First-principles data

Calculations on a NiCu4(101) slab (No. 139) (5.0 Å slab) with PBEsol yield a workfunction of 4.76 eV.
Calculations on a neutral N interstitial in ZrAsS (No. 12) (30 atoms per supercell) with rMS-RPBEl yield a DOS within ~0.4 eV of EF of 0.136 states/eV per atom.
Calculations on an ordered GaP0.5Sb0.5(11-20) slab (No. 156) (6.1 Å slab) with HSE06 (remark: doubtful: it includes the strain energy of another functional's geometry) yield a surface energy per unit area of 0.49 J m⁻².
With HSE06, we obtain for the (001) surface of ScMnGe (P4/nmm) (13.4 Å film) a calculated Eg of 0.00 eV.